Simulation summary

Crystal; Symmetry; Theory; Remark; net magnetization [μB per atom]; measured
LiMg15Ge16Sb31S; P1; HSEsol; -; 0.00; -
Bi2TiO5; Cmc21; r2SCAN meta-GGA; -; 0.00; -
NdRuSi; P4/nmm; r²SCAN+rVV10; 4f moments left out; 0.00; -
Na3Li3BeS4; P63mc; r2SCAN meta-GGA; -; 0.00; -
marcasite CoS2; -; r²SCAN+rVV10; the magnetic order is undecided; 0.00; CoS2 (pyrite, Pa-3): saturation moment per atom = 0.283 μB
NaTiSiSb; P4/nmm; r²SCAN+rVV10; -; 0.00; -
ScAlF6; R-3; r2SCAN meta-GGA; -; 0.00; -
rorisite (CaClF); -; r2SCAN meta-GGA; -; 0.00; -
Tl3InTiGeO10; P21/m; HSEsol; -; 0.00; -
NaAgMgZnGa2S6; C2; HSE06 hybrid DFT; -; 0.00; -
Ba4Ir2O9; P-3m1; r2SCAN meta-GGA; the magnetic order is undecided; 0.27; -
KHg2GaS4; I222; r²SCAN+rVV10; -; 0.00; -